DFT results

## ScMgAg<sub>2</sub> in P4/mmm
DFT-r2SCAN results
interband imaginary permittivity ε″ at 3 eV: 11
interband imaginary permittivity ε″ at 5 eV: 5.5

## Zr<sub>3</sub>GeCN in P-3m1
DFT-r2SCAN results
interband imaginary permittivity ε″ at 3 eV: 11
interband imaginary permittivity ε″ at 5 eV: 7.8

## Y<sub>2</sub>AuAl in P4/mmm
DFT-r2SCAN results
interband imaginary permittivity ε″ at 3 eV: 12
interband imaginary permittivity ε″ at 5 eV: 5.2

## Ta4CN in C2/m
DFT-r2SCAN results
interband imaginary permittivity ε″ at 3 eV: 15
interband imaginary permittivity ε″ at 5 eV: 11